{"formula": "TiW2O7", "sg": "Cmmm", "xc": "r2SCAN+U+rVV10", "volume per atom [Å³/atom]": 12.6}
{"formula": "HfTa2W2B4C3", "sg": "P-6m2", "case": "(0001)-oriented surface", "xc": "DFT (PBEsol)", "surface energy σ [J/m2]": 4.14}
{"formula": "YAlCO", "sg": "P63mc", "xc": "DFT (r2SCAN)", "formation energy per atom [eV atom⁻¹]": -1.84}
{"formula": "Fe4O5", "sg": "C2", "xc": "r2SCAN+U", "maximum magnetic moment on an individual atom [μB]": 3.77, "saturation magnetisation μ_0M_s [T]": 0.00, "lowest energy among non-FM spin configurations, referenced to FM [meV per magnetic atom]": -171}
{"formula": "WBeB", "sg": "Cmcm", "xc": "DFT (r2SCAN)", "volume per atom [Å³/atom]": 10.3}
{"formula": "Mg3NTe2", "sg": "Cm", "xc": "r2SCAN+rVV10", "net magnetic moment μ [μ_B/atom]": 0.00}
{"formula": "BeNiAlO4", "sg": "P21/c", "xc": "hybrid DFT (HSE06)", "calculated energy gap [eV]": 2.44}
{"formula": "Sn2(PO4)F", "sg": "P21/c", "case": "non-spin-polarized", "xc": "r2SCAN+rVV10", "calculated energy gap [eV]": 3.46}
{"formula": "Nb2VN3", "sg": "P-6m2", "xc": "DFT (r2SCAN)", "compression modulus [GPa]": 306}
{"formula": "V2Cr3Si", "sg": "P-3m1", "xc": "DFT (r2SCAN)", "volume per atom [Å³/atom]": 12.6}
{"formula": "Ba3B2", "sg": "I4/mmm", "xc": "DFT (r2SCAN)", "remark": "the magnetic order is undecided", "maximum magnetic moment on an individual atom [μB]": 0.19, "saturation magnetisation μ_0M_s [T]": 0.03, "absolute value of the spin polarization at EF [%]": 2}
{"formula": "Ga6AlAs7", "sg": "I-4m2", "xc": "a photovoltaic cell's simulation (drift-diffusion, with HSE06's gap and AMSET on r2SCAN's bands)", "η_cell under solar irradiation [%]": 19.7, "solar cell fill factor in sunlight [%]": 79, "Jsc/Pin under sunlight [mA/W]": 303, "Voc (solar illumination) [V]": 0.82}